[optB88-vdW//rev-vdW-DF2] the reaction Cu(CH3N(CH3)CH2C(CH3)O)(dmap)* → Cu(dmap)* + CH3N(CH3)CH2C(CH3)O* on Al/Cu-terminated θ-CuAl2(101), dmap: 1-dimethylamino-2-propoxide (remark: the same calculation in rev-vdW-DF2 missed its lab check; a bond is so stretched that an adsorbate may be little more than its pieces): intrinsic activation energy of the surface step, from the adsorbed reactant = 0.34 eV
[rev-vdW-DF2] decomposition of adsorbed Si2H6 to adsorbed SiH3SiH2 and adsorbed H on silicon-terminated C54 TiSi2(111) with 15.4 preadsorbed fluorine atoms per square nanometer, 1.36 nm² cell (remark: this method missed its lab check on clean surfaces' barriers; the surface itself rearranges; the layer rearranges into a lower form than its reference; it may split as it lands; the layer has a lower arrangement that the search missed; counts from the reactant's rearranged layer; the top may be too high, as its layer is in a higher form than the reactant's; may include a further rebuilding of the surface): intrinsic activation energy of the surface step, from the adsorbed reactant = 1.58 eV
[optB88-vdW//rev-vdW-DF2] the reaction Rh(acac)(cod)* → Rh(cod)* + acac* on Rh(211) precovered with 7.9 NH per nm², 1.78 nm² cell, acac: acetylacetonate, cod: 1,5-cyclooctadiene (remark: the same calculation in rev-vdW-DF2 missed its lab check on clean surfaces' barriers): intrinsic activation energy of the surface step, from the adsorbed reactant = 0.98 eV
[r²SCAN+rVV10//rev-vdW-DF2] the reaction HI* → H* + I* on Si-terminated TaSi2(10-12) precovered with 7.9 Si per nm², 1.53 nm² cell (remark: the same calculation in rev-vdW-DF2 missed its lab check on clean surfaces' barriers): intrinsic activation energy of the surface step, from the adsorbed reactant = 0.09 eV, transition-state energy relative to the gas-phase reactant = -0.28 eV, TS energy shift, covered minus clean surface, gas-referenced = 0.02 eV
[RPBE//rev-vdW-DF2] decomposition of SiH3SiH2* to SiH3* + SiH2* on Si-covered Ru/Si-terminated RuSi(110) (CsCl structure type) at 8.2 Si/nm², 0.97 nm² cell (remark: the surface itself rearranges; an adsorbed state may be short-lived): intrinsic activation energy of the surface step, from the adsorbed reactant = 0.57 eV
[RPBE//rev-vdW-DF2] formation of SiH2I* and I* from SiH2I2* on the Co/Si-terminated CoSi(100) slab with PF3 preadsorbed at a surface density of 4.3 nm⁻², 1.17 nm² cell (remark: only an estimate, as no saddle converged; the reactant is unbound in this method, so this means little): intrinsic activation energy of the surface step, from the adsorbed reactant = 2.29 eV
[r²SCAN+rVV10//rev-vdW-DF2] reaction MoO2(acac)2* → MoO2(CH3C(O)CC(CH3)O)(acac)* + H* on Mo(110) precovered with 3.4 C2H5 per nm², 1.75 nm² cell, acac: acetylacetonate (remark: the same calculation in rev-vdW-DF2 missed its lab check on clean surfaces' barriers): intrinsic activation energy of the surface step, from the adsorbed reactant = 0.80 eV, transition-state energy relative to the gas-phase reactant = -4.93 eV, TS energy shift, covered minus clean surface, gas-referenced = 1.06 eV
[RPBE//rev-vdW-DF2] the reaction CHCHCC* → CCHCC* + H* on Al/Ru-terminated RuAl(110): intrinsic activation energy of the surface step, from the adsorbed reactant = 0.85 eV
[rev-vdW-DF2] CH2N* dissociation to CH2* + N* at the (111) surface of platinum (remark: this method missed its lab check): intrinsic activation energy of the surface step, from the adsorbed reactant = 1.80 eV
[RPBE//rev-vdW-DF2] cyclo[CCHCHCH(O)CHCH]* → cyclo[CCCHCH(O)CHCH]* + H* on Ir(100): intrinsic activation energy of the surface step, from the adsorbed reactant = 0.52 eV
[r²SCAN+rVV10//rev-vdW-DF2] reaction Ru(cod)(CO)3* → Ru(cyclo[CCH2CH2CHCHCH2CH2CH])(CO)3* + H* on Ru(0001) precovered with 7.5 CO per nm², 1.59 nm² cell, cod: 1,5-cyclooctadiene (remark: the same calculation in rev-vdW-DF2 missed its lab check on clean surfaces' barriers; a ligand is bound by another atom than usual): intrinsic activation energy of the surface step, from the adsorbed reactant = 0.54 eV
[rev-vdW-DF2] the reaction AlCpI* → Al(Cp)* + I* on Al-terminated D023-ZrAl3(110) (remark: this method missed its lab check): intrinsic activation energy of the surface step, from the adsorbed reactant = 0.01 eV
[r²SCAN+rVV10//rev-vdW-DF2] the reaction SiH2I2* → SiHI2* + H* on Si-terminated CoSi2(111) precovered with 1.8 PF3 per nm², 1.12 nm² cell (remark: the same calculation in rev-vdW-DF2 missed its lab check on clean surfaces' barriers): intrinsic activation energy of the surface step, from the adsorbed reactant = 0.46 eV, reverse activation barrier from the separately adsorbed products = 1.78 eV
[RPBE//rev-vdW-DF2] CHNH(a) → CNH(a) + H(a) on the Al-terminated (100) face of NiAl: intrinsic activation energy of the surface step, from the adsorbed reactant = 1.89 eV
[r²SCAN+rVV10//rev-vdW-DF2] dissociation of adsorbed Ni(PF3)4 into adsorbed Ni(PF3)3 and PF3 on the Ni/Si-terminated NiSi(111) surface bearing 2.6 H atoms per nm², 1.54 nm² cell (remark: the same calculation in rev-vdW-DF2 missed its lab check on clean surfaces' barriers): intrinsic activation energy of the surface step, from the adsorbed reactant = 1.47 eV, transition-state energy relative to the gas-phase reactant = 0.86 eV
[rev-vdW-DF2] the reaction SiH4* → SiH3* + H* on Si-terminated Mo3Si(110) precovered with 3.0 CO per nm², 1.35 nm² cell (remark: this method missed its lab check on clean surfaces' barriers): intrinsic activation energy of the surface step, from the adsorbed reactant = 0.20 eV, reverse activation barrier from the separately adsorbed products = 0.09 eV, transition-state energy relative to the gas-phase reactant = -1.19 eV, TS energy shift, covered minus clean surface, gas-referenced = 0.00 eV